At the HISS level, As replacing Al near the interface between an Al2O3 overlayer and cation-terminated In0.5Ga0.5As(001) (5.8 Å into the amorphous Al2O3 from interface 1, the upper cation-terminated (001) face of In0.5Ga0.5As against Al2O3, at a site bonded to 5 O) (remark: one site in one model; one charge is only metastable; the same calculation in HSE06 missed its lab check) shows a trap energy ET − EV for the +2/+1 transition, with respect to the In0.5Ga0.5As valence band of 1.19 eV. According to HSE06, a P vacancy near the interface of pseudomorphic In0.5Ga0.5As on InP(001) (5.2 Å into the InP from interface 1, at a site bonded to 4 In) (remark: one site in one model; a metastable level; this method missed its lab check) has a trap energy ET − EV for the 0/-1 transition, with respect to the In0.5Ga0.5As valence band of 0.49 eV, a depth of the (0/-1) level below the In0.5Ga0.5As conduction band minimum of 0.02 eV, a trap energy ET − EV for the 0/-1 transition, with respect to the InP valence band of 0.96 eV and a depth of the (0/-1) level below the InP conduction band minimum of 0.36 eV.